Task: estimate the r2SCAN meta-GGA result for Ni₄Ti₃ [#148] (at the r2SCAN equilibrium geometry).
Answer: ρλ along the a axis at constant λ 20.4 ×10⁻¹⁶ Ω m², resistivity–mean free path product for transport along c, constant-λ approximation 13.0 ×10⁻¹⁶ Ω m² and resistivity times electron mean free path (same λ for all states, from the directional mean of the conductivity) 17.1 ×10⁻¹⁶ Ω m²

Task: estimate the a collision-limit estimate on ωB97M(2)//PBE0-D3(BJ) result for the gas-phase reaction Ru(thd)2 → Ru(thd) + thd (thd: 2,2,6,6-tetramethyl-3,5-heptanedionato) (remark: not checked against measurements; a ground state's spin is unsure).
Answer: upper-bound log10 k(p→∞) at 200 °C, with k in s⁻¹ -29.0, upper-bound log10 k(p→∞) at 300 °C, with k in s⁻¹ -20.1 and upper-bound log10 k(p→∞) at 400 °C, with k in s⁻¹ -13.8

Task: estimate the r²SCAN ΔSCF on r²SCAN+rVV10 geometries result for a C atom (in a molecule with no bond to the surface; bonded to 3 H and C) of intact adsorbed acetic acid on β-Si3N4(0001) with 6.0 NH2 and 6.0 NH per nm² (coverage 0.67 per nm²) (remark: its lab check passed, but had no case like this).
Answer: carbon 1s ionisation energy referred to the adsorbate-free surface's vacuum level after calibration against a single measured line 289.68 eV

Q: What does r²SCAN ΔSCF on r²SCAN+rVV10 geometries give for a Si atom (bonded to 3 O of the surface) of reacted SiH2 (split into Si (on O) and 2 × H (on Al)) on bare α-Al2O3(0001) (coverage 0.73 per nm²) (remark: its lab check passed, but had no case like this; other products may be lower)?
A: The silicon 2p3/2 ionisation energy referred to the adsorbate-free surface's vacuum level after calibration against a single measured line is 106.33 eV.